| compound | system | functional | density of electronic states g(E) within roughly 0.4 eV on either side of the Fermi level [states/eV per atom] | maximum spin magnetic moment on a single atom [Bohr magnetons] |
|---|---|---|---|---|
| D019 Ni3Al | neutral aluminum-on-nickel antisite (Al_Ni), 24-atom supercell | PBEsol | 0.855 | 0.000 |